r²SCAN predicts that BaLiAs [P6_3/mmc] has a formation energy of -1.2 eV per atom. r²SCAN+SOC gives Ag2AuPt [P-6m2] (remark: doubtful: it includes the strain energy of another functional's geometry) a formation energy of -0.1 eV per atom.